According to PBEsol, NiVO4 (space group C2/c, No. 15) has a lowest zone-centre optic mode frequency (negative when imaginary) of 148.2 cm^-1. According to PET-OMat-S (machine-learned potential), Cu2HfSe2Te (space group C2/m, No. 12) has a lowest zone-centre optic mode frequency (negative when imaginary) of 41.43 cm^-1.